Simulation summary

CoAl₅ (space group I4/mcm, no. 140), neutral point defect Co_{Al} (9-fold site), 24-atom cell, Co-rich; r2SCAN meta-GGA; defect formation energy 0.38 eV